orthorhombic Sc6FeZn5(001) surface (Immm), thickness t = 20.6 Å; DFT (r2SCAN); DOS near EF (about ±0.2 eV): 0.676 states/eV per atom
Sr3PdSn3Bi2 (P-62m); DFT (r2SCAN); DOS near EF (about ±0.2 eV): 0.459 states/eV per atom
tetragonal Mg2LaPd2 (I4/mmm); DFT (r2SCAN); DOS near EF (about ±0.2 eV): 0.446 states/eV per atom
hexagonal HfZr2N3 (P-6m2), neutral Hf vacancy (V_Hf), 48-atom simulation cell; DFT (r2SCAN); DOS near EF (about ±0.4 eV): 0.251 states/eV per atom
trigonal Mo7RuN8 (P3m1), neutral interstitial H atom (H_i), 32-atom simulation cell, with respect to the elemental phases; DFT (r2SCAN); formation enthalpy: 1.79 eV
hexagonal PuBr3 (P63/m); DFT (PBEsol); max. atomic spin moment ms: 5.053 μB
V2AgO6 (P-1), neutral V-on-Ag antisite, 36-atom cell, from the pure elements; DFT (r2SCAN) (remark: doubtful: it includes the strain energy of another functional's geometry); formation enthalpy: -6.88 eV
HfSbTe (Immm), (100) surface, 7.7 Å film; AM05; electron work function: 4.12 eV
hexagonal SrRh6SbAs3 (P-6m2), neutral Rh vacancy (V_Rh) (11-fold site), 33-atom simulation cell, with respect to the elemental phases; optB88-vdW (remark: doubtful: it includes the strain energy of another functional's geometry); formation enthalpy: 0.12 eV
Sb2SSe2 (R3m), sheet, 3 layers; r2SCAN+D3(BJ) (remark: doubtful); E_vac − E_VBM: 5.89 eV
Mg3SnSTe3 (Cm); WC (remark: doubtful: the gap is so narrow that the bands may be inverted); CBM effective mass: 0.25 m0
tetragonal TaRh2Ga(110) surface (P4/mmm), thickness t = 6.1 Å; HSE03+SOC; DOS near EF (about ±0.2 eV): 0.474 states/eV per atom
Ta2W2C3Si (C2/m), (010) surface, 6.1 Å film; DFT (r2SCAN); electron work function: 4.61 eV
trigonal BaSi2; r2SCAN+D4; DOS near EF (about ±0.4 eV): 0.297 states/eV per atom
tetragonal Ba2SrMg(110) surface (P4mm), thickness t = 12.0 Å; BEEF-vdW (remark: doubtful); DOS near EF (about ±0.2 eV): 1.472 states/eV per atom
Sc2PBi (R-3m), (11-20) surface, 3.8 Å film; hybrid DFT (HSE06); calculated band gap: 1.18 eV
tetragonal La4Zn2O(001) surface (I4/mmm), thickness t = 14.6 Å; hybrid DFT (HSE06); DOS near EF (about ±0.2 eV): 0.660 states/eV per atom
monoclinic La5Pt2 (C2/c); PET-OMAD-S (machine-learned potential); bulk modulus K: 53 GPa
orthorhombic Sn3TeO4Br2 (Amm2); rVV10 (remark: doubtful: it includes the strain energy of another functional's geometry); heat of formation: -1.29 eV/atom
orthorhombic NiCu (Pnma); hybrid DFT (HSE06); calculated band gap: 0.00 eV
Ba2ZrPdO6 (Fm-3m), neutral Zr vacancy, 40-atom cell; revTPSS; total spin moment ms of the cell: 4 μB; max. atomic spin moment ms: 0.377 μB
tetragonal Sn4SbAs2(101) surface (I-42m), thickness t = 15.7 Å; DFT (r2SCAN); DOS near EF (about ±0.2 eV): 0.360 states/eV per atom
RbAlS2 (Ama2), (110) surface, 7.8 Å film; DFT (PBEsol); surface formation energy: 0.59 J m-2
orthorhombic Ti3MoSi4 (Pmmm), neutral Mo vacancy (V_Mo), 32-atom simulation cell, with respect to the elemental phases; DFT (r2SCAN); formation enthalpy: 1.14 eV
tetragonal TaIr3Al2 (P4/mmm), In incorporated on the Al sublattice (In_Al), site fraction 1/8; DFT (r2SCAN); lattice parameter a: 2.931 Å; unit-cell parameter c: 10.12 Å; ⟨dNN⟩ (dopant site, 8-fold coordination): 2.671 Å; atomic volume change ΔΩ/Ω0: 2.160 %
cubic Mn7CrCo4Ge4 (P-43m); LDA (VWN) (remark: doubtful); calculated band gap: 0.00 eV
tetragonal Ti4Nb3(110) surface (I4/mmm), thickness t = 9.2 Å; MACE-MPA-0 (machine-learned potential); surface formation energy: 1.80 J m-2
TaPd2 (I4/mmm), (001) surface, 12.5 Å film; optB88-vdW; surface formation energy: 2.18 J m-2
monoclinic MgAlGaSe2Te2 (C2); hybrid DFT (HSE06); average distance between Ga and its 4 nearest neighbours: 2.526 Å; average distance between Al and its 4 nearest neighbours: 2.514 Å
trigonal Cu2SnP2(11-20) surface (P-3m1), thickness t = 5.7 Å; optPBE-vdW; electron work function: 4.74 eV
hexagonal CaZr3N4 (P63/mmc), Hf incorporated on the Zr sublattice (Hf_Zr) (site 2 of 2), site fraction 1/18; DFT (r2SCAN) (remark: doubtful); substitution energy: -0.09 eV
K7NbAs4 (Pmn21), Sr substituting for K (3-fold site), 1 in 14; hybrid DFT (HSE06); substitution energy: -0.09 eV